DFT results

[DFT (PBEsol)] Sc₃AlB₄ (#47): density = 3.58 g/cm³, energy above competing phases = 33 meV/atom, states at Fermi level = 0.28 per eV per atom
[r²SCAN+rVV10] Ga4SnSe7 (Pc): density = 4.97 g/cm³, energy above competing phases = -4 meV/atom, cohesive energy = 3.52 eV/atom; vs experiment: density 5.009 g/cm³ (monoclinic, single crystal, X-ray density)